Simulation summary

Within HSE06, Zr₄CoNi₃ intermetallic (Pmm2) is found to have an electronic density of states near the Fermi level (within about 0.4 eV) of 0.567 states/eV per atom.
magnesium aluminate (MgAl₂O₄) (I4₁/amd) was studied in LAK, where its calculated max. energy gap near EF equals 6.482 eV and its calculated electronic gap between occupied and empty levels equals 6.482 eV.